Computed values

HSE06 gives antisite Ga on the As sublattice paired with a substitutional B impurity at the Ga site in zinc blende GaAs (space group F-43m) (charge +1, spin 1/2, about Cs symmetry, nucleus: B with 1 Ga at 2.09 Å and 3 As at 2.14 to 2.16 Å, part of the defect, 2.09 Å from the atom with the most spin) (remark: probably depends on the cell's size; in a test radical the isotropic part was over 25% off the all-electron value) a smallest-magnitude principal value of the ¹¹B hyperfine tensor of -11.7 MHz, a middle ¹¹B hyperfine tensor eigenvalue (ordered by magnitude) of -12.1 MHz, a boron-11 HFC principal value (largest in magnitude) of -13.0 MHz and a core-polarization correction to the ¹¹B Fermi-contact hyperfine coupling of 0.89 MHz.
HSE06 predicts that antisite B on the N sublattice in hexagonal BN (at the measured lattice, charge +1, spin 1/2, about C1 symmetry, nucleus: B with 3 B at 1.69 to 1.83 Å and 1 N at 1.77 Å, part of the defect and with the most spin) (remark: the state is in doubt; in a test radical the isotropic part was over 25% off the all-electron value) has a smallest-magnitude principal value of the ¹¹B hyperfine tensor of -20.4 MHz, a middle ¹¹B hyperfine tensor eigenvalue (ordered by magnitude) of -20.8 MHz, a boron-11 HFC principal value (largest in magnitude) of 79.5 MHz and a core-polarization correction to the ¹¹B Fermi-contact hyperfine coupling of -43.1 MHz.
HSE06 gives an O vacancy paired with a substitutional B impurity at the Mg site in rock salt MgO (charge +2, spin 1/2, about Cs symmetry, nucleus: B with 3 O at 1.40 Å and 3 Mg at 2.44 to 2.45 Å, part of the defect, 4.87 Å from the atom with the most spin) (remark: in a test radical the isotropic part was over 25% off the all-electron value) a smallest-magnitude principal value of the ¹¹B hyperfine tensor of -0.07 MHz, a middle ¹¹B hyperfine tensor eigenvalue (ordered by magnitude) of -2.12 MHz, a boron-11 HFC principal value (largest in magnitude) of -2.24 MHz and a core-polarization correction to the ¹¹B Fermi-contact hyperfine coupling of 0.12 MHz.